Simulation summary

At the r²SCAN+rVV10 level, orthorhombic FrAgNpSe3 (Cmcm, #63) shows an Ag 4d electron count per atom (filled states) of 9.8, an occupied Ag 4d band centre relative to the VBM of -3.68 eV, a Np 6d electron count per atom (filled states) of 2.3, a Np 5f electron count per atom (filled states) of 4.0, an occupied Np 5f band centre relative to the VBM of -0.74 eV and a Se 4p electron count per atom (filled states) of 4.6.
According to r2SCAN meta-GGA, tetragonal NbPd5Al (P4/mmm, #123) has a Nb 4d electron count per atom (filled states) of 3.9, an E_F-referenced center of mass of the occupied Nb 4d partial DOS of -3.53 eV, a Pd 4d electron count per atom (filled states) of 9.3, an E_F-referenced center of mass of the occupied Pd 4d partial DOS of -3.91 eV, an Al 3p electron count per atom (filled states) of 2.1 and an E_F-referenced center of mass of the occupied Al 3p partial DOS of -3.82 eV.
At the r2SCAN meta-GGA level, tetragonal Ti2Ir2PdCuAl2 (P-4m2, #115) shows a Ti 3d electron count per atom (filled states) of 2.8, an E_F-referenced center of mass of the occupied Ti 3d partial DOS of -2.73 eV, an Ir 5d electron count per atom (filled states) of 8.1, an E_F-referenced center of mass of the occupied Ir 5d partial DOS of -3.50 eV, a Pd 4d electron count per atom (filled states) of 9.2 and an E_F-referenced center of mass of the occupied Pd 4d partial DOS of -4.18 eV.
At the r2SCAN meta-GGA level, monoclinic ZrNi3As2 (C2/m, #12) shows an As 4p electron count per atom (filled states) of 3.8 and an E_F-referenced center of mass of the occupied As 4p partial DOS of -5.22 eV.
At the r2SCAN meta-GGA level, SrAu4Zn2Al (R-3m) shows an Au 5d electron count per atom (filled states) of 9.7, an E_F-referenced center of mass of the occupied Au 5d partial DOS of -5.05 eV, a Zn 3d electron count per atom (filled states) of 10, an E_F-referenced center of mass of the occupied Zn 3d partial DOS of -7.59 eV, an Al 3p electron count per atom (filled states) of 2.7 and an E_F-referenced center of mass of the occupied Al 3p partial DOS of -4.57 eV.
At the r²SCAN+rVV10 level, orthorhombic Na2LiAgI4 (Pmn2_1, #31) shows an Ag 4d electron count per atom (filled states) of 10, an occupied Ag 4d band centre relative to the VBM of -2.11 eV, an I 5p electron count per atom (filled states) of 5.7 and an occupied I 5p band centre relative to the VBM of -1.29 eV.
According to r²SCAN+rVV10, KVH2Cl8 (P-1) has a K 3p electron count per atom (filled states) of 6.0, an occupied K 3p band centre relative to the VBM of -11.75 eV, a V 3d electron count per atom (filled states) of 3.4, an occupied V 3d band centre relative to the VBM of -3.12 eV, a H 1s electron count per atom (filled states) of 0.4 and an occupied H 1s band centre relative to the VBM of -5.24 eV.
At the r²SCAN+U level, Fe2(TeO3)3 (Pnma) shows an O 2p electron count per atom (filled states) of 5.1 and an occupied O 2p band centre relative to the VBM of -3.07 eV.